First-principles data

Y6AlGaN8 [C2/m, monoclinic] | LDA | formation enthalpy -1.71 eV atom⁻¹
V6RuGe [Pm-3, cubic] | MACE-MPA-0 (machine-learned potential) | formation enthalpy -0.31 eV atom⁻¹
In3NPAs [P3m1, trigonal] | r²SCAN | formation enthalpy -0.10 eV atom⁻¹
BaCdAsF [P4/nmm, tetragonal] | r²SCAN (remark: doubtful: it includes the strain energy of another functional's geometry) | formation enthalpy -2.10 eV atom⁻¹
TaReSe3Te [P3m1, trigonal] | r2SCAN+rVV10 (remark: doubtful: it includes the strain energy of another functional's geometry) | formation enthalpy -0.45 eV atom⁻¹
Ni4PdCuSn2 [R-3m, rhombohedral] | revPBE | formation enthalpy -0.14 eV atom⁻¹
HfZr2SiO8 [I-4, tetragonal] | GGA-PBE (remark: doubtful: it includes the strain energy of another functional's geometry) | formation enthalpy -3.25 eV atom⁻¹
In2AlNAs2 [P3m1, trigonal] | WC (remark: doubtful: it includes the strain energy of another functional's geometry) | formation enthalpy -0.05 eV atom⁻¹
yavapaiite-type BaGeP2O8 | LAK (remark: doubtful: it includes the strain energy of another functional's geometry) | formation enthalpy -2.64 eV atom⁻¹
ZrTa2C3 [C2/m], C2/m order | GGA-PBEsol (remark: doubtful: it includes the strain energy of another functional's geometry) | formation enthalpy -0.80 eV atom⁻¹
In2GaAlO6 [P-6m2, hexagonal] | LDA | formation enthalpy -2.32 eV atom⁻¹
Ni2OSe [R-3m, rhombohedral] | LDA (remark: doubtful: it includes the strain energy of another functional's geometry) | formation enthalpy -0.36 eV atom⁻¹
CrFeSe2 [P-4m2] | rev-vdW-DF2 | formation enthalpy -0.28 eV atom⁻¹
PtNiSi2 [Pmn21] | optB88-vdW | formation enthalpy -0.48 eV atom⁻¹
Al3As2Sb [I-4m2, tetragonal] | MS2 | formation enthalpy -0.45 eV atom⁻¹
KCeCo2O6 [P4/mmm] | GGA-PBEsol | formation enthalpy -1.81 eV atom⁻¹